Q: What does r2SCAN+rVV10 give for a freestanding (111)-oriented ZrO₂ thin film 5 cation layers thick, cut from the ferroelectric orthorhombic Pca2_1 phase (1 by 2 cell, polar axis c, positive face takes up 3 OH⁻ and negative face an equal number of H⁺ per 92 Å² cell) (remark: not checked against measurements; sensitive to the arrangement of H)?
A: The vacuum level difference between the polar faces (positive minus negative) is 0.66 eV and the ionization energy shift with respect to the bare film (referenced to the bulk band edge, average of both faces) is -1.21 eV.